DFT (r2SCAN) gives Y2O2S (diyttrium dioxide sulfide) (Immm, no. 71) a net spin moment of 0.0 Bohr magnetons per atom.
DFT (r2SCAN) predicts that Na2CaAl2SiO4(PO4)2 (I41/acd) has a bulk elastic modulus of 149 GPa.
DFT (r2SCAN) predicts that AgSbO3 (Fd-3m) has an E_f of -1.2 eV per atom.
DFT (r2SCAN) gives CaHf2N3 (C2/m) a volume of 12 Å^3/atom.
G₀W₀@r2SCAN gives HO3P2 (P1, no. 1) (start: r²SCAN) a minimum direct G0W0 band gap (r2SCAN starting point) of 5.75 eV and a difference between the direct and fundamental band gaps (G0W0 from r2SCAN) of 0.29 eV.
BEEF-vdW, on RPBE's structures predicts that the (0001) facet of hafnium zirconium mercury carbide (Hf2Zr2Hg2C3) (P-3m1, no. 164) (slab: large) has an adsorption energy ΔE_O calculated with the BEEF-vdW functional of 1.47 eV.
derived from HSE06, and from the study of a defect (r2SCAN, against HSE06's band edges, with one trapped carrier's self-interaction removed) predicts that sodium substituting for calcium in B2Ca3N4 (I2_13, no. 199) has a depth of the dopant acceptor level from the nearest band edge of 1.48 eV.
PBE0 gives YHO (yttrium hydride oxide) (P2_1/c, no. 14) an E_f of -2.4 eV per atom.
r2SCAN+rVV10 gives Hf4Nb8TlSi12Sb8Te4 (Cmmm) a modulus of rigidity of 55 GPa and an E-modulus of 135 GPa.
DFT (r2SCAN) gives the (131) facet of palladium boride (Pd3B) (Cmcm, no. 63) a workfunction of 4.8 eV.
DFT (r2SCAN) predicts that the (10-10) facet of CrSi2-type Al2W (P6_222, no. 180) has a surface energy per unit area of 1.6 J m⁻².
r2SCANh predicts that magnesium molybdenum oxide (MgMoO3) (P-1, no. 2) has a computed bandgap of 0.9 eV.
r2SCAN, from the Fermi surface gives epsilon-Ti2N (P42/mnm) an average plasma frequency of 3.94 eV.
r2SCAN+U+rVV10 gives the (001) surface of Cu3O2(O2) (P-1) a surface energy per unit area of 0.6 J m⁻².
hybrid DFT (HSE06) gives Lu2SSe2 (R-3m, no. 166) a computed bandgap of 2.2 eV.
DFT (r2SCAN) gives the (0001) surface of Mg3Ga2Te4O18 (R32) a surface energy per unit area of 0.9 J m⁻².
DFT (r2SCAN) gives N2OTi6 (P-31m, no. 162) a bulk elastic modulus of 193 GPa.
r2SCAN+U, scaled to measurement gives KMgZrF7 (P21/c) a Mn²⁺ emission energy (r2SCAN+U) of 2.16 eV.
r2SCAN+rVV10 predicts that the (001) facet of SrCaSiO4 (strontium calcium orthosilicate) (P2_1/c, no. 14) has an E_vac − E_VBM of 5.0 eV.
DFT (r2SCAN) predicts that an interstitial oxygen atom in titanium osmium germanide (Ti3Os5Ge2) (R-3m, no. 166) has a relaxation volume of one O interstitial of 10.0 Å3 and a change in the cell's net magnetic moment due to a single oxygen interstitial of 0.00 μ_B.
r2SCAN+U predicts that O24Sr8Ti7 (Cmce, no. 64) has a volume of 12 Å^3/atom.
DFT (r2SCAN) predicts that the (110) facet of cobalt gallium germanide (Co2GaGe) (Fm-3m, no. 225) (remark: on (110), next to Co) has an activation barrier E_a for H2(ads) dissociation calculated with the r2SCAN functional of 0.21 eV, a r2SCAN final-state (FS) energy of H2 split into neighbouring adsorbates of -0.23 eV and a DFT-r2SCAN transition-state energy for bond cleavage in H2 of -0.11 eV.
r2SCAN+rVV10 gives the (111) facet of GeF2 (germanium(II) fluoride) (P2_12_12_1, no. 19) a surface energy per unit area of 0.3 J m⁻².
DD-RSH-CAM predicts that scandium orthoaluminate perovskite has a computed bandgap of 8.2 eV.